First-principles data

At the PET-OMat-S (machine-learned potential) level, Au4ZnGe (Fddd) (remark: doubtful: it relaxed to a cell whose proportions differ from the given one's by over 8%) shows a bulk modulus of 79 GPa.
At the PET-OMat-S (machine-learned potential) level, Mg2Ge2PAs3 (C2) shows a bulk modulus of 53 GPa.
In experiments on InSe (Fm-3m), the bulk modulus is 51.2 GPa (rock-salt, high-pressure phase, extrapolated to zero pressure, powder XRD). At the MACE-MPA-0 (machine-learned potential) level, rock salt indium(II) selenide (Fm-3m) shows a bulk modulus of 34 GPa.
At the DFT (PBEsol) level, Zr3GaO (Cmcm) shows a bulk modulus of 156 GPa.
According to PET-OMAD-S (machine-learned potential), SrPb3Ge2Se8 (C2) has a bulk modulus of 25 GPa.
According to r2SCAN meta-GGA, Ti3Se (Pm-3n) has a bulk modulus of 121 GPa.
At the Stillinger-Weber (force field) level, Cd3Hg2S4Se (I-4m2) shows a bulk modulus of 60 GPa.
At the r2SCAN meta-GGA level, CdSnPAs (I212121) shows a bulk modulus of 60 GPa.
At the DFT-LDA level, AuGaTe2 (I-42d) shows a bulk modulus of 61 GPa.
According to MACE-MPA-0 (machine-learned potential), BaPtZn (P-6m2) has a bulk modulus of 49 GPa.
At the PET-MAD-S 1.6 (machine-learned potential) level, RbK2Cl3 (Immm) shows a bulk modulus of 18 GPa.
At the EAM (force field) level, Ta2W3Mo4 (P-3m1) shows a bulk modulus of 259 GPa.
According to MACE-MPA-0 (machine-learned potential), V4NiPd2 (Cmmm) has a bulk modulus of 167 GPa.
At the DFT (PBEsol) level, BeCd2SeTe2 (I-4m2) shows a bulk modulus of 50 GPa.
At the MACE-MPA-0 (machine-learned potential) level, Mn4AlFeCo2C8 (C2) shows a bulk modulus of 157 GPa.
At the DFT (PBEsol) level, MgSc2In (Pmmm) shows a bulk modulus of 62 GPa.